Compound	Space group	System	Theory	Remark	Result
ordered In₀.₂₅Ga₀.₇₅Se	P3m1	(0001)-plane biaxial strain: -1.5%, cell clamped out of plane	PBE+D3(BJ)	-	mean distance to the nearest neighbour 2.500 Å; shortest distance from Ga to its first shell of neighbours 2.440 Å; longest distance from Ga to its first shell of neighbours 2.611 Å
Ba₂FeNbO₆	Amm2	(001)-plane biaxial strain: +1.6%, cell clamped out of plane	GGA-PBE	-	mean distance to the nearest neighbour 2.147 Å; shortest distance from Nb to its first shell of neighbours 1.939 Å; longest distance from Nb to its first shell of neighbours 2.134 Å
Pt₃PdSi₄	Pm	[001]–[100] shear strain: +1.2%	GGA-PBEsol	-	mean distance to the nearest neighbour 2.423 Å; shortest distance from Si to its first shell of neighbours 2.404 Å; longest distance from Si to its first shell of neighbours 2.848 Å
ZrO₂	Pbcn	[100]–[001] shear strain: +2.25%	GGA-PBEsol	-	mean distance to the nearest neighbour 2.073 Å; shortest distance from Zr to its first shell of neighbours 2.028 Å; longest distance from Zr to its first shell of neighbours 2.183 Å
In₈TeSSe₆	Cm	(100)-plane biaxial strain: +1.6%, cell clamped out of plane	r²SCAN+D3(BJ)	-	mean distance to the nearest neighbour 2.652 Å; shortest distance from In to its first shell of neighbours 2.566 Å; longest distance from In to its first shell of neighbours 2.818 Å
BiCl₃	-	2D sheet, in-plane ε_xx = ε_yy = -1.2%	GGA-PBEsol	-	mean distance to the nearest neighbour 2.717 Å; height between the outermost atoms 3.122 Å; shortest distance from Cl to its first shell of neighbours 2.717 Å; longest distance from Cl to its first shell of neighbours 2.717 Å
HfSnTe4	-	sheet	GGA-PBEsol	-	mean distance to the nearest neighbour 2.874 Å; height between the outermost atoms 3.535 Å; lattice constant a 3.903 Å; lattice constant b 7.115 Å; mean distance from the Te site to its 3 nearest neighbours 2.909 Å
ordered W₀.₂₅Mo₀.₇₅O₃	Pm	(001)-plane biaxial strain: +2.4%, cell clamped out of plane	rVV10	-	mean distance to the nearest neighbour 1.790 Å; shortest distance from Mo to its first shell of neighbours 1.690 Å; longest distance from Mo to its first shell of neighbours 2.260 Å
monoclinic CoGe	C2/m	+2.4% biaxial strain in the (001) plane, other dimensions held	LDA	-	mean distance to the nearest neighbour 2.376 Å; shortest distance from Co to its first shell of neighbours 2.365 Å; longest distance from Co to its first shell of neighbours 2.710 Å
Zr₂Rh₂BiSb	R3m	+1.5% strain along [0001], no Poisson relaxation	GGA-PBE	-	mean distance to the nearest neighbour 2.751 Å; shortest distance from Bi to its first shell of neighbours 2.797 Å; longest distance from Bi to its first shell of neighbours 2.837 Å
RuIr	Pm-3m	constrained to the RuTa lattice	GGA-PBE	-	mean distance to the nearest neighbour 2.749 Å; mean distance from the Ir site to its 8 nearest neighbours 2.749 Å
GeNBr	-	2D sheet, constrained to the TiNBr lattice	GGA-PBE	-	mean distance to the nearest neighbour 2.214 Å; height between the outermost atoms 5.553 Å; mean distance from the Ge site to its 4 nearest neighbours 2.040 Å
TiBr₃	-	2D sheet	r²SCAN	-	mean distance to the nearest neighbour 2.583 Å; height between the outermost atoms 2.977 Å; lattice constant a 6.440 Å; mean distance from the Br site to its 2 nearest neighbours 2.583 Å
Hf₃CN₂	P-3m1	(0001)-plane biaxial strain: +1.6%, cell clamped out of plane	GGA-PBE	-	mean distance to the nearest neighbour 2.298 Å; shortest distance from N to its first shell of neighbours 2.291 Å; longest distance from N to its first shell of neighbours 2.363 Å
ZnCr2O4	Fd-3m	+2.4% biaxial strain in the (001) plane, other dimensions held	GGA-PBEsol	not the ground state	mean distance to the nearest neighbour 2.000 Å; shortest distance from Zn to its first shell of neighbours 2.013 Å; longest distance from Zn to its first shell of neighbours 2.013 Å
ordered Cd₀.₂Zn₀.₈S	I-4m2	constrained to the CdZn₄Se₅ lattice	LDA	-	mean distance to the nearest neighbour 2.437 Å; mean distance from the S site to its 4 nearest neighbours 2.455 Å
Sb4SSe2Te3	Cm	+2% biaxial strain in the (001) plane, other dimensions held	PBE+D3(BJ)	-	mean distance to the nearest neighbour 2.911 Å; shortest distance from Se to its first shell of neighbours 2.783 Å; longest distance from Se to its first shell of neighbours 3.018 Å
TiRh	Pm-3m	on the lattice of FeRh	GGA-PBE	-	mean distance to the nearest neighbour 2.603 Å; mean distance from the Ti site to its 8 nearest neighbours 2.603 Å
GaSn	Imm2	(001)-plane biaxial strain: +2%, cell clamped out of plane	GGA-PBE	-	mean distance to the nearest neighbour 2.885 Å; shortest distance from Ga to its first shell of neighbours 2.783 Å; longest distance from Ga to its first shell of neighbours 3.338 Å
ordered TiS₁.₅Se₀.₅	-	2D sheet, constrained to the Hf₂S₃Se lattice	GGA-PBE	-	mean distance to the nearest neighbour 2.433 Å; height between the outermost atoms 2.797 Å; mean distance from the Ti site to its 6 nearest neighbours 2.522 Å
Cd₃N	P6₃22	-	GGA-PBE	-	mean distance to the nearest neighbour 2.388 Å; lattice constant a 5.543 Å; lattice constant c 5.716 Å; mean distance from the Cd site to its 2 nearest neighbours 2.388 Å
ScInAlN₃	P3m1	constrained to the ScInGaN₃ lattice	GGA-PBEsol	-	mean distance to the nearest neighbour 2.195 Å; mean distance from the Al site to its 6 nearest neighbours 2.144 Å
HfCu₂Al	P4mm	constrained to the TiCu₂Al lattice	GGA-PBE	-	mean distance to the nearest neighbour 2.541 Å; mean distance from the Hf site to its 14 nearest neighbours 2.900 Å
AlBN2	P-6m2	on the lattice of GaBN2	r²SCAN+rVV10	-	mean distance to the nearest neighbour 1.655 Å; mean distance from the Al site to its 3 nearest neighbours 1.655 Å
NbTiN₂	P4/mmm	(100)-plane biaxial strain: +2%, cell clamped out of plane	GGA-PBEsol	-	mean distance to the nearest neighbour 2.170 Å; shortest distance from N to its first shell of neighbours 2.170 Å; longest distance from N to its first shell of neighbours 2.195 Å
MnFeCoNi5	Pmm2	+1% biaxial strain in the (001) plane, other dimensions held	GGA-PBEsol	-	mean distance to the nearest neighbour 2.461 Å; shortest distance from Mn to its first shell of neighbours 2.494 Å; longest distance from Mn to its first shell of neighbours 2.513 Å
ordered Hg₃P₀.₅As₁.₅	R-3m	constrained to the Cd₆PAs₃ lattice	GGA-PBEsol	-	mean distance to the nearest neighbour 2.660 Å; mean distance from the Hg site to its 4 nearest neighbours 2.719 Å
NbWO₄	Cmmm	(001)-plane biaxial strain: +1.6%, cell clamped out of plane	GGA-PBE	-	mean distance to the nearest neighbour 2.037 Å; shortest distance from W to its first shell of neighbours 2.000 Å; longest distance from W to its first shell of neighbours 2.069 Å
Ti2RuAl3	I-4m2	+2.4% biaxial strain in the (001) plane, other dimensions held	GGA-PBEsol	-	mean distance to the nearest neighbour 2.692 Å; shortest distance from Al to its first shell of neighbours 2.585 Å; longest distance from Al to its first shell of neighbours 2.974 Å
ordered W₀.₇₅Mo₀.₂₅O₃	P4	(001)-plane biaxial strain: +2%, cell clamped out of plane	GGA-PBEsol	-	mean distance to the nearest neighbour 1.831 Å; shortest distance from Mo to its first shell of neighbours 1.736 Å; longest distance from Mo to its first shell of neighbours 1.901 Å
HfSb	Pm-3m	constrained to the HfPb lattice	GGA-PBEsol	-	mean distance to the nearest neighbour 3.093 Å; mean distance from the Sb site to its 8 nearest neighbours 3.093 Å
WCrGe₂Si₂	Amm2	(100)-plane biaxial strain: +2%, cell clamped out of plane	GGA-PBE	-	mean distance to the nearest neighbour 2.609 Å; shortest distance from W to its first shell of neighbours 2.608 Å; longest distance from W to its first shell of neighbours 2.811 Å